DFT results

With r2SCAN, we obtain for a Ge dangling bond (backed by two Si and one Ge) with added H near the interface of SiO2 on relaxed Si0.25Ge0.75(001) (0.9 Å into the Si0.25Ge0.75 from interface 1) (remark: one site in one model; a lower structure may be missing; the same calculation in HSE06 missed its lab check) a binding energy (positive if bound) relative to interstitial H 8.6 Å into the Si0.25Ge0.75 (Fermi level at the VBM of Si0.25Ge0.75) of 2.24 eV, a binding energy (positive if bound) relative to interstitial H 8.6 Å into the Si0.25Ge0.75 (Fermi level at mid-gap of Si0.25Ge0.75) of 2.12 eV and a binding energy (positive if bound) relative to interstitial H 8.6 Å into the Si0.25Ge0.75 (Fermi level at the CBM of Si0.25Ge0.75) of 1.64 eV.